DFT results

According to transition-state theory on r²SCAN+rVV10, tetrakis(ethylmethylamido)hafnium adsorbed on a full inhibitor layer of bis(dimethylamino)dimethylsilane (bound by SiMe2(NMe2)2 + H* → SiC4H12N* + C2H7N; 2.1 per nm²), less one molecule per cell, on amorphous SiO2 with 4.1 OH per nm² (1.45 nm² cell) (remark: not checked against measurements; one patch of a glass that a learned potential made; the reference layer relaxed to a lower form; the slab has a lower form; with estimated vibrations) has a molecular desorption activation energy from the local Arrhenius slope at 250 °C of 0.77 eV, a log10(A_des / s⁻¹) for molecular desorption at 250 °C of 20.4, a log10 of the molecular desorption rate constant in s⁻¹ at 150 °C of 11.2 and a log10 of the molecular desorption rate constant in s⁻¹ at 250 °C of 13.0.